First-principles data

Formula & Symmetry & System & Theory & Mean density of states in a window of roughly ±0.4 eV centred on E$_{F}$ [states/eV per atom] \\
\hline
Ta2Nb3N5 & P-6m2 & O substituting for N (site 3 of 3), 6.67% O & GGA-PBE & 0.096 \\